{"compound": "single Li atom on freestanding graphene with an alternating N/O-substituted divacancy of 4 rim atoms", "method": "r²SCAN+rVV10", "remark": "not checked against measurements; the atom falls into the opening, which then holds it; leaving the opening costs more", "trans-sheet penetration energy barrier measured from the as-landed position [eV]": 0.00}
{"compound": "Ca2Ni12As7", "space_group": "P-6", "system": "r2SCAN structure", "method": "r²SCAN + SOC", "a-axis ρ₀λ figure of merit in the constant-mean-free-path approximation [×10⁻¹⁶ Ω m²]": 29.8, "product of bulk resistivity and electron mean free path for current along c, with constant mean free path [×10⁻¹⁶ Ω m²]": 10.1, "ρ·λ (constant-MFP model, with ρ taken as 3/Tr σ) [×10⁻¹⁶ Ω m²]": 18.1}
{"compound": "CH2C* on Si-terminated TiSi(210) (cell axes b < c < a)", "method": "rev-vdW-DF2", "shortest C–Si bond length between adsorbate and surface [Å]": 1.91, "shortest C–Ti bond length between adsorbate and surface [Å]": 2.06, "C–C bond length in the adsorbate [Å]": 1.38, "max. C-H bond length (adsorbate) [Å]": 1.10}
{"compound": "Li/1H-MoSe2 monolayer with one upper-face Se monovacancy (one Li atom, no substrate)", "method": "RPBE on r²SCAN+rVV10 geometries", "remark": "the same calculation in r2SCAN+rVV10 missed its lab check; the top is a crossing of two electronic states", "energy at the top of the pass-through barrier, relative to the atom far from the sheet [eV]": 1.59, "energy of the penetration transition state referenced to the adatom on the pristine sheet [eV]": 2.67}
{"compound": "adsorbate-free TiN(100)", "system": "ordered monolayer of the phosphonic acid C2H7O3P (R-PO(OH)2 → RPO3H* + ½ H2, R = ethyl), 3.74 molecules per nm², 1 per cell", "method": "optB88-vdW on rev-vdW-DF2 geometries", "remark": "not checked against measurements", "energy of reaction per attached molecule starting from the unfunctionalised substrate and the gas (negative if downhill) [eV]": -3.41}
{"compound": "CuAu-I ordered InGaAs2", "system": "vacancy on the In sublattice complexed with Si incorporated on the Ga sublattice, an ordered alloy, in its lowest form at each charge", "method": "DD-r²SCAN", "remark": "not checked against measurements", "Ω_rel at q = 0 [Å^3]": -27.0, "biaxial strain coefficient of the formation energy, (001) plane, tensile strain positive, charge state q = 0 [meV/%]": 214, "minimum strain derivative of the defect formation energy over orientations, uniaxial tension along [100] of the tetragonal cell, charge state 0 [meV/%]": 92, "maximum strain derivative of the defect formation energy over orientations, uniaxial tension along [100] of the tetragonal cell, charge state 0 [meV/%]": 118}
{"compound": "N on O's site in amorphous In-Ga-Zn oxide (In:Ga:Zn = 1:2:1)", "system": "at an O site originally bonded to Ga at 1.84 Å, Ga at 1.93 Å, In at 2.10 Å, Zn at 2.30 Å", "method": "HSE06 (relaxed in HSE06)", "remark": "a learned potential made the glass; not checked against measurements, and a related check on crystals missed; one site in one model", "reaction energy for filling the oxygen vacancy with ½N2 (charge state 0 → -1, Fermi level at the CBM, negative if favorable) [eV]": -0.16, "reaction energy for filling the oxygen vacancy with ½N2 (charge state +2 → -1, Fermi level at the CBM, negative if favorable) [eV]": -0.96}
{"compound": "clean Si(100)-p(2×2) surface with asymmetric dimers", "system": "Zr atom (in Cl2Zr; bonded to 2 Cl, and to 3 Si of the surface) of reacted ZrCl4 (split into Cl2Zr (on Si) and 2 × Cl (on Si)), coverage 0.85 per nm²", "method": "r²SCAN on r²SCAN+rVV10 geometries", "remark": "other products may be lower", "net Bader charge of the zirconium atom in the ground state [e]": 1.88}
{"compound": "L12 Al3Sc Σ5 (210)[001] STGB containing W substituted for Al", "system": "2.68 solute atoms per nm²", "method": "LAK + Landauer transport", "remark": "the same calculation in r2SCAN missed its lab check on pure metals' clean boundaries; may not be converged", "solute-induced increase in specific grain boundary resistance [fΩ m²]": 1.35, "RA [fΩ m²]": 2.91, "mean probability of electron backscattering at the interface [%]": 62.6, "Landauer–Büttiker conductance per unit area [×10¹⁵ S/m²]": 0.2150}
{"compound": "O vacancy in the vicinity of the a-In3GaZn2O8/a-Al2O3 interface", "system": "0.4 Å into the amorphous Al2O3 from interface 1, total charge +2, reaction: H in the O vacancy + H on a nearby anion → the vacancy + H2", "method": "HSE06 + transition-state theory with a kT/h prefactor", "remark": "one path at one site in one model; may include a change elsewhere in the stack; not checked against measurements", "decadic logarithm of the forward rate constant in 1/s, corrected for zero-point energy, at 125 °C": 0.3, "decadic logarithm of the forward rate constant in 1/s, corrected for zero-point energy, at 400 °C": 5.7, "log10(k_reverse [s⁻¹]) at 125 °C, incl. ZPE": -2.6, "log10(k_reverse [s⁻¹]) at 400 °C, incl. ZPE": 4.0}
{"compound": "amorphous In-Ga-Zn oxide (In:Ga:Zn = 10:1:1)", "system": "In atom (with a share of the trapped electrons; neighbours O at 2.14, 2.16, 2.21 and 2.36 Å; nearest metal In at 2.69 Å; 2.25 Å from the defect) at an O vacancy holding one H (charge -1; as H on metal; the missing O was bonded to 3 In; nearest metals In at 2.1 Å, In at 2.2 Å, In at 2.3 Å, In at 2.6 Å and In at 3.6 Å)", "method": "r2SCAN", "remark": "such values missed their lab check, which had only other elements; a learned potential made the glass; it may ionize in a larger cell; metals trap two of the electrons, and in HSE06 such forms are almost never as stable as charge +1; the sign means little, as η is near 1", "¹¹⁵In quadrupolar coupling constant C_Q [MHz]": -250, "asymmetry parameter of the nuclear quadrupole interaction": 0.94}
{"compound": "the gas-phase dissociative electron attachment e⁻ + TiCp(OH)3 → Ti(OH)3⁻ + Cp", "method": "ωB97M-V//ωB97X-D3(BJ)", "remark": "not checked against measurements", "thermochemical reaction threshold ΔE(0 K) [eV]": 2.60}